First-principles data

compound & system & functional & remark & result \\
\hline
hydrogenated amorphous silicon, with 10% H (modelled as H12Si108) & reaction Si-H + H2S → Si-SH + H2 of one molecule with one Si-H bond, lowest found in a search over such bonds & PBE0-D3(BJ) on r2SCAN+rVV10 geometries & barely checked against measurements; a learned potential made the glass; some cells of the glass have a lower form; probably about 0.2 eV too low, to judge by coupled cluster on molecules; a higher saddle may lie on the way; the gap nearly closes, so one determinant may be unreliable & transition-state energy (relative to the free gas and the empty glass) 0.66 eV \\
α-quartz SiO2(0001) carrying 9.7 F per nm² & etch step (*O)SiF3 + Cl(g) → *O• + SiClF3(g) (Cl• breaking the last Si-O back bond, from the Si side; once the site has reacted with 1 HF), surface unit cell of 1.44 nm² & HSE06-D3(BJ)//r2SCAN+rVV10 with a CCSD(T) cluster correction & this method missed its lab check on barriers; semilocal DFT tends to lower or remove radicals' barriers; without the halogen atom's spin-orbit coupling & transition-state energy (relative to the separated reactants) 1.92 eV \\
hydrogenated amorphous silicon carbide (a-SiC:H, 42 at.% H, Si40C44H60 cell) & reaction Si-C + CH3OH → Si-OCH3 + H-C of one molecule with one Si-C bond, one reaction site selected for a low transition state, bond length 1.88 Å, 4 C on the attacked Si, 4 Si on the leaving C, angles to that bond at C of 85°, 119° and 137° & r2SCAN on r2SCAN+rVV10 geometries & barely checked against measurements; the glass is a bond-switching model; other bonds change too; probably about 0.2 eV too low, to judge by coupled cluster on molecules; the attacked bond doesn't fully break & transition-state energy (relative to the free gas and the empty glass) 1.52 eV; activation barrier (from the molecule's lowest state beside the bond) 1.41 eV \\
a-GeSe & reaction Ge-Ge + HF → Ge-F + H-Ge of one molecule with one Ge-Ge bond, at one representative 2.5 Å bond, attacked Ge coordinated to 2 Se and 2 Ge, leaving Ge coordinated to 2 Se and 2 Ge at 92°, 99° and 144° to that bond & rev-vdW-DF2 on r2SCAN+rVV10 geometries & barely checked against measurements; a learned potential made the glass; probably about 0.2 eV too low, to judge by coupled cluster on molecules & transition-state energy (relative to the free gas and the empty glass) 1.48 eV; activation barrier (from the molecule's lowest state beside the bond) 1.94 eV \\
organosilicate glass (SiCOH) in porous form (methyl:Si = 2:3, cell formula Si27C18O45H54) & reaction Si-O + CH3OH → Si-OCH3 + H-O of one molecule with one Si-O bond, minimum from a search over such bonds & rev-vdW-DF2 on r2SCAN+rVV10 geometries & barely checked against measurements; the glass is a bond-switching model; probably about 0.2 eV too low, to judge by coupled cluster on molecules & transition-state energy (relative to the free gas and the empty glass) 0.69 eV \\
Si36O75H6 model of amorphous SiO2 with a 1:6 OH-to-Si ratio & reaction Si-OH + CH3OH → Si-OCH3 + H2O of one molecule with one Si-OH bond, one representative site: d(Si–O) = 1.61 Å, ∠Si–O–H = 127°, attacked Si neighbors 4 O, leaving O neighbors 1 H + 1 Si & r2SCAN+rVV10 & barely checked against measurements; the glass is a bond-switching model; probably about 0.2 eV too low, to judge by coupled cluster on molecules; the highest of 2 saddles; a higher saddle may lie on the way & transition-state energy (relative to the free gas and the empty glass) 0.99 eV; activation barrier (from the molecule's lowest state beside the bond) 1.54 eV \\
amorphous GeS2 & reaction S-S + CH3OH → S-OCH3 + H-S of one molecule with one S-S bond, at one 2.06 Å bond picked as typical, with the attacked S bonded to 1 S and 1 Ge, and the leaving S to 2 S at an angle of 107° to the bond & r2SCAN+rVV10 & barely checked against measurements; a learned potential made the glass; probably about 0.2 eV too low, to judge by coupled cluster on molecules & transition-state energy (relative to the free gas and the empty glass) 2.93 eV; activation barrier (from the molecule's lowest state beside the bond) 3.47 eV \\